Calculated properties

DFT-LDA gives ferroelectric orthorhombic Hf0.5Zr0.5O2 (space group Pca21) with 6.25% of the anion sites occupied by S (zero external stress, single Hf16Zr16O60S4 SQS cell, concerted ferroelectric switching via tetragonal geometry) (remark: not checked against measurements; the tetragonal structure is no minimum here, so the path may pass by others) a ΔE(reversed − initial), same dopant site occupancy of -0.1 meV per formula unit and a ferroelectric polarization Ps along c, half of the total reversal 2P_s of 67.8 μC cm⁻².